zinc-blende CdTe in F-43m, No. 216, silver-vacancy pair (Ag_Cd–V_Cd) by DFT-HSE06 (remark: Ag_Cd–v_Cd(-3) is lower with its parts further apart; Ag_Cd–v_Cd can rearrange into a lower defect) => transition level above valence band (-2/-3) 1.05 eV, transition level below conduction band (-2/-3) 0.47 eV
CsNiCl3-type CdCsBr3, bromine vacancy (V_Br) by r²SCAN+rVV10 with HSE06 band edges (remark: further charges may be stable) => transition level above valence band (+1/-1) 2.92 eV, transition level below conduction band (+1/-1) 1.20 eV
ZrHfO4 in Pc, No. 7, aluminum-tantalum pair (Al_Zr–Ta_Hf), chemically ordered alloy by DFT-r2SCAN => transition level above valence band (+1/0) 0.23 eV, transition level above valence band (0/-1) 4.18 eV, transition level above valence band (-1/-2) 4.35 eV
monoclinic HfO2 in P2_1/c, No. 14, niobium-sulfur pair (Nb_Hf–S_O) by DFT-r2SCAN (remark: a level of Nb_Hf–S_O may be missing) => transition level above valence band (+5/+3) 0.49 eV, transition level above valence band (+3/+1) 0.97 eV, transition level above valence band (+1/0) 3.04 eV, transition level above valence band (0/-1) 3.53 eV
β-B2O3, oxygen vacancy (V_O), Wyck. 4a, frac. coords. 0 0.25 0.93 by DD-RSH-CAM (remark: further charges may be stable) => transition level above valence band (+2/0) 5.48 eV, transition level below conduction band (+2/0) 7.48 eV, transition level above valence band (0/-1) 8.64 eV, transition level below conduction band (0/-1) 4.32 eV
In2AsP in I-42d, No. 122, oxygen incorporated on the arsenic sublattice (O_As) by DFT-HSE06 => transition level above valence band (+1/0) 0.91 eV, transition level below conduction band (+1/0) 0.00 eV
GaAgGeS4 in I-4, No. 82, germanium-on-gallium antisite (Ge_Ga) by DD-RSH-CAM (remark: further charges may be stable) => transition level above valence band (+1/-1) 2.74 eV, transition level below conduction band (+1/-1) 0.99 eV
GaAl3N4 in Cm, N on Ga's site by DD-RSH-CAM => transition level above valence band (+2/+1) 1.62 eV, transition level below conduction band (+2/+1) 4.03 eV, transition level above valence band (+1/0) 2.75 eV, transition level below conduction band (+1/0) 2.90 eV, transition level above valence band (0/-1) 3.03 eV, transition level below conduction band (0/-1) 2.62 eV